Mg2ZnCrN4 in I-42m, n-type carriers | r2SCAN with spin–orbit coupling (remark: The undoped crystal's own electrons and holes change the coefficient by 10 μV/K or more up to 10¹⁸ per cm³ at 900 K, and the second set's often at heavier doping and lower temperature too. Those values hang on the gap, and on giving electrons and holes the same relaxation time. r2SCAN usually makes a gap too narrow. HSE06 gives these bands a gap of 1.91 eV) | Seebeck coefficient at 300 K (doping 1e+18 per cm³): -515 μV/K | Seebeck coefficient at 300 K (doping 1e+19 per cm³): -319 μV/K | Seebeck coefficient at 300 K (doping 1e+20 per cm³): -143 μV/K | Seebeck coefficient at 300 K (doping 1e+21 per cm³): -46 μV/K
orthorhombic BaSi2 in Pnma, electrons | r2SCAN with spin–orbit coupling (remark: The undoped crystal's own electrons and holes change the coefficient by 10 μV/K or more up to 10¹⁸ per cm³ at 900 K, and the second set's often at heavier doping and lower temperature too. Those values hang on the gap, and on giving electrons and holes the same relaxation time. r2SCAN usually makes a gap too narrow. HSE06 gives these bands a gap of 1.28 eV) | Seebeck coefficient at 300 K (doping 1e+18 per cm³): -529 μV/K | Seebeck coefficient at 300 K (doping 1e+19 per cm³): -336 μV/K | Seebeck coefficient at 300 K (doping 1e+20 per cm³): -177 μV/K | Seebeck coefficient at 300 K (doping 1e+21 per cm³): -84 μV/K
Li3TaO4 in P2/c, p-type carriers | HSE06 with spin–orbit coupling | Seebeck coefficient at 300 K (doping 1e+18 per cm³): 686 μV/K | Seebeck coefficient at 300 K (doping 1e+19 per cm³): 488 μV/K | Seebeck coefficient at 300 K (doping 1e+20 per cm³): 295 μV/K | Seebeck coefficient at 300 K (doping 1e+21 per cm³): 134 μV/K
PtP2O7 in P21/c, p-type carriers | r2SCAN with spin–orbit coupling | Seebeck coefficient at 300 K (doping 1e+18 per cm³): 639 μV/K | Seebeck coefficient at 300 K (doping 1e+19 per cm³): 441 μV/K | Seebeck coefficient at 300 K (doping 1e+20 per cm³): 248 μV/K | Seebeck coefficient at 300 K (doping 1e+21 per cm³): 81 μV/K
ThNI in P4/nmm, p-type carriers | r2SCAN with spin–orbit coupling | Seebeck coefficient at 300 K (doping 1e+18 per cm³): 431 μV/K | Seebeck coefficient at 300 K (doping 1e+19 per cm³): 240 μV/K | Seebeck coefficient at 300 K (doping 1e+20 per cm³): 98 μV/K | Seebeck coefficient at 300 K (doping 1e+21 per cm³): 103 μV/K
Rh2TeO6 in P42/mnm, n-type carriers | HSE06 with spin–orbit coupling | Seebeck coefficient at 300 K (doping 1e+18 per cm³): -589 μV/K | Seebeck coefficient at 300 K (doping 1e+19 per cm³): -392 μV/K | Seebeck coefficient at 300 K (doping 1e+20 per cm³): -201 μV/K | Seebeck coefficient at 300 K (doping 1e+21 per cm³): -54 μV/K
calcium ferrite-type MgAl2O4, n-type carriers | HSE06 with spin–orbit coupling | Seebeck coefficient at 300 K (doping 1e+18 per cm³): -370 μV/K | Seebeck coefficient at 300 K (doping 1e+19 per cm³): -183 μV/K | Seebeck coefficient at 300 K (doping 1e+20 per cm³): -53 μV/K
Sr2Cu2ZrS5 in C2/m, n-type carriers | r2SCAN with spin–orbit coupling (remark: The undoped crystal's own electrons and holes change the coefficient by 10 μV/K or more up to 10¹⁹ per cm³ at 600 K and up to 10²⁰ at 900 K, and the second set's often at heavier doping and lower temperature too. Those values hang on the gap, and on giving electrons and holes the same relaxation time. r2SCAN usually makes a gap too narrow. HSE06 gives these bands a gap of 0.91 eV) | Seebeck coefficient at 300 K (doping 1e+18 per cm³): -450 μV/K | Seebeck coefficient at 300 K (doping 1e+19 per cm³): -263 μV/K | Seebeck coefficient at 300 K (doping 1e+20 per cm³): -111 μV/K | Seebeck coefficient at 300 K (doping 1e+21 per cm³): -35 μV/K
Sr2WO5 in C2/c, n-type carriers | HSE06 with spin–orbit coupling | Seebeck coefficient at 300 K (doping 1e+18 per cm³): -502 μV/K | Seebeck coefficient at 300 K (doping 1e+19 per cm³): -307 μV/K | Seebeck coefficient at 300 K (doping 1e+20 per cm³): -135 μV/K | Seebeck coefficient at 300 K (doping 1e+21 per cm³): -70 μV/K
Cu2InAlSe3S in P1, n-type carriers | r2SCAN with spin–orbit coupling (remark: The undoped crystal's own electrons and holes change the coefficient by 10 μV/K or more up to 10¹⁸ per cm³ at 900 K, and the second set's often at heavier doping and lower temperature too. Those values hang on the gap, and on giving electrons and holes the same relaxation time. r2SCAN usually makes a gap too narrow. HSE06 gives these bands a gap of 1.55 eV) | Seebeck coefficient at 300 K (doping 1e+18 per cm³): -239 μV/K | Seebeck coefficient at 300 K (doping 1e+19 per cm³): -87 μV/K | Seebeck coefficient at 300 K (doping 1e+20 per cm³): -26 μV/K
GaAlSb2 in P-4m2, p-type carriers | r2SCAN with spin–orbit coupling (remark: The undoped crystal's own electrons and holes change the coefficient by 10 μV/K or more up to 10¹⁸ per cm³ at 600 K and up to 10¹⁹ at 900 K, and the second set's often at heavier doping and lower temperature too. Those values hang on the gap, and on giving electrons and holes the same relaxation time. r2SCAN usually makes a gap too narrow. HSE06 gives these bands a gap of 0.86 eV) | Seebeck coefficient at 300 K (doping 1e+18 per cm³): 410 μV/K | Seebeck coefficient at 300 K (doping 1e+19 per cm³): 220 μV/K | Seebeck coefficient at 300 K (doping 1e+20 per cm³): 77 μV/K | Seebeck coefficient at 300 K (doping 1e+21 per cm³): 28 μV/K
Sr2CaMoO6 in Pmmn, n-type carriers | r2SCAN with spin–orbit coupling | Seebeck coefficient at 300 K (doping 1e+18 per cm³): -618 μV/K | Seebeck coefficient at 300 K (doping 1e+19 per cm³): -420 μV/K | Seebeck coefficient at 300 K (doping 1e+20 per cm³): -229 μV/K | Seebeck coefficient at 300 K (doping 1e+21 per cm³): -91 μV/K
Ca4Al6O12Te in I-43m, n-type carriers | HSE06 with spin–orbit coupling | Seebeck coefficient at 300 K (doping 1e+18 per cm³): -374 μV/K | Seebeck coefficient at 300 K (doping 1e+19 per cm³): -186 μV/K | Seebeck coefficient at 300 K (doping 1e+20 per cm³): -55 μV/K
Sb2OSeS in C2/m, p-type carriers | r2SCAN with spin–orbit coupling (remark: The undoped crystal's own electrons and holes change the coefficient by 10 μV/K or more up to 10¹⁸ per cm³ at 900 K, and the second set's often at heavier doping and lower temperature too. Those values hang on the gap, and on giving electrons and holes the same relaxation time. r2SCAN usually makes a gap too narrow. HSE06 gives these bands a gap of 1.57 eV) | Seebeck coefficient at 300 K (doping 1e+18 per cm³): 609 μV/K | Seebeck coefficient at 300 K (doping 1e+19 per cm³): 412 μV/K | Seebeck coefficient at 300 K (doping 1e+20 per cm³): 221 μV/K | Seebeck coefficient at 300 K (doping 1e+21 per cm³): 63 μV/K
TiS5 in Cmcm, p-type carriers | HSE06 with spin–orbit coupling | Seebeck coefficient at 300 K (doping 1e+18 per cm³): 39 μV/K | Seebeck coefficient at 300 K (doping 1e+19 per cm³): 138 μV/K | Seebeck coefficient at 300 K (doping 1e+20 per cm³): 26 μV/K
CuS2F in C2221, holes | HSE06 with spin–orbit coupling | Seebeck coefficient at 300 K (doping 1e+18 per cm³): -2 μV/K | Seebeck coefficient at 300 K (doping 1e+19 per cm³): -1 μV/K | Seebeck coefficient at 300 K (doping 1e+20 per cm³): -1 μV/K | Seebeck coefficient at 300 K (doping 1e+21 per cm³): 6 μV/K